Q: What does r2SCAN+rVV10 give for tetragonal (P42/nmc) HfO2 with Mg on 6.25% of the cation sites and W on 6.25% of the cation sites (stress-free, one quasi-random Hf28Mg2W2O64 cell) (remark: the tetragonal cell is distorted, and is tetragonal only on average)?
A: The effective coordination number (ECN) of Mg is 5.4, the average first-shell bond length of Mg is 2.104 Å, the effective coordination number (ECN) of Hf is 6.4, the average first-shell bond length of Hf is 2.123 Å, the effective coordination number (ECN) of W is 5.1 and the average first-shell bond length of W is 1.880 Å.